r2SCAN run on RhPd₇Cu₄ [P1̄] finished: density of states at the Fermi level = 0.92 per eV per atom
r2SCAN+rVV10 run on ferric hypophosphite (Fe(H₂PO₂)₃) [R3̄] finished: avg. Bader vol. (Fe) = 7.5 Å³, avg. Bader vol. (H) = 8.1 Å³, avg. Bader vol. (P) = 4.5 Å³, avg. Bader vol. (O) = 15.4 Å³
r2SCAN run on Ce3Mn2N6 [I4/mmm] finished: E_f = -1.32 eV atom⁻¹
HSE06 run on CsRu₂O₈ [R3̄m] finished: size of the largest magnetic moment inside any ruthenium atomic sphere = 0.20 μB
r2SCAN run on Heusler LuCu₂In [Fm3̄m] finished: bare intraband plasma frequency ħω_p = 5.30 eV, lowest plasmon energy = 13.76 eV, Q_LSP (−ε′/ε″) at 633 nm = 0.07, solar energy absorption of an opaque layer = 43 %, visible light transmittance of a 10 nm film = 27 %, ⟨ε_2^inter⟩ (800–2500 nm) = 20
r2SCAN run on Zr₂Zn₂Ga [P4/mbm] finished: ε′(633 nm) = 3.8, imaginary part of the dielectric constant at a wavelength of 633 nm = 24
r2SCAN run on HfNb₄Ir₅ [P4/mmm] finished: ε′(633 nm) = 15, imaginary part of the dielectric constant at a wavelength of 633 nm = 23
r2SCAN run on Ca₁₂Ni₆Ga [Im3̄] finished: E_f = -0.06 eV atom⁻¹
HSE06 run on α-metaboric acid (H₃B₃O₆) finished: calculated smallest valence-to-conduction band separation at the same k-point = 8.29 eV, calculated E_g^SOC = 8.24 eV
r2SCAN run on Ca3CrN3 [P63/m] finished: incompressibility = 76 GPa
r2SCAN run on Sr₂Pd₃P₃ [Immm] finished: ⟨ε_2^inter⟩ (800–2500 nm) = 20
r2SCAN run on Sr3Au2P4 [C2/m] finished: bare intraband plasma frequency ħω_p = 2.97 eV, minimum unscreened plasma energy over polarizations = 1.19 eV, lowest plasmon energy = 13.79 eV, solar energy absorption of an opaque layer = 59 %, visible light transmittance of a 10 nm film = 37 %, width of the photon-energy range with hyperbolic dispersion = 0.39 eV